- substrate-free HfO₂ film with a thickness of 8 cation layers, cut parallel to the (011) plane of the polar Pca21 crystal, slab at +3% equibiaxial strain, polar axis along [001], coverage of 1 OH⁻ (positive face) and 1 H⁺ (negative face) per 39 Å²: r2SCAN+rVV10 (remark: not checked against measurements) avg. bond length (cation layer no. 7 from the +P surface) 2.152 Å, avg. bond length (cation layer no. 8 from the +P surface) 2.090 Å
- substrate-free ZrO₂ film 16 cation layers thick, cut parallel to the (011) plane of the monoclinic P21/c crystal, clean surface: r2SCAN+rVV10 (remark: not checked against measurements) mean metal–ligand bond distance ⟨d⟩ in metal layer 7 numbered from the surface and averaged over the two faces 2.143 Å, mean metal–ligand bond distance ⟨d⟩ in metal layer 8 numbered from the surface and averaged over the two faces 2.143 Å
- a free-standing (100) film of 7 cation layers cut from polar orthorhombic (Pca21) Hf0.5Zr0.5O2, polar axis c, Hf and Zr in alternate planes, bare: r2SCAN+rVV10 (remark: not checked against measurements) avg. bond length (cation layer no. 7 from the +P surface) 2.051 Å